First-principles data

When the (112̄2) twin boundary of WC-structure TaN doped with O on an interstitial site (optimal segregation site, A = 0.84 nm² per solute atom) is calculated with DFT (r2SCAN), the r_min(O–Ta) measured from the solute is 1.98 Å, the r_min(O–N) measured from the solute is 2.49 Å, the Bader partial charge of the O impurity atom is -1.24 e and the Voronoi volume of the O solute is 14.6 Å^3.